First-principles data

## gaseous CH2C(OH)CHCO, 10 Pa in 100 Pa of N2
unimolecular rate theory on ωB97M-V//PBE0-D3(BJ) results
remark: this method missed its lab check on main-group rates; faster routes may be missing; the fastest channel needs a change of spin, so may be far slower; a species has a lower, rearranged form
log10 of an upper bound on the total one-step unimolecular decomposition rate in s⁻¹ (100 °C): -21.9
log10 of an upper bound on the total one-step unimolecular decomposition rate in s⁻¹ (200 °C): -13.3
log10 of an upper bound on the total one-step unimolecular decomposition rate in s⁻¹ (300 °C): -7.8
log10 of an upper bound on the total one-step unimolecular decomposition rate in s⁻¹ (400 °C): -4.0
temperature at which an upper bound on the total one-step unimolecular decomposition rate reaches 0.01 s⁻¹: 475 °C